First-principles data

At the r2SCAN level, a boron–magnesium defect pair (B_Ga–Mg_Ga) in ZB gallium monoarsenide (charge -1, Cs symmetry, local vibrational mode: the 2nd highest of 6) shows a harmonic vibrational frequency shift on substituting ¹⁰B for the defect's ¹¹B of 22.3 1/cm.